Nb2Ir2GaBi [Fdd2, No. 43], Pd_Ir center, substitution level 1/8 | SevenNet-l3i5 (machine-learned potential) | ΔE_sub: 0.29 eV
Nb3Te4 [P63/m], Br substituting for Te (6-fold site), 1 in 16 | HSE06 hybrid DFT | ΔE_sub: 0.32 eV